cubic nickel monoaluminide (space group Pm3̄m), randomly distributed substitutional Ta on Al sites, starting from ferromagnetic order, with defects on 12% of aluminum positions, or 6.1 out of 100 sites in the crystal | DFT-PBEsol | typical nearest-neighbour Ta–Ta separation: 3.67 Å | typical shortest Ta–Al distance for each Ta atom: 2.88 Å | typical shortest Ta–Ni distance for each Ta atom: 2.50 Å | typical nearest-neighbour Al–Al separation: 2.85 Å | typical shortest Al–Ni distance for each Al atom: 2.48 Å | typical nearest-neighbour Ni–Ni separation: 2.84 Å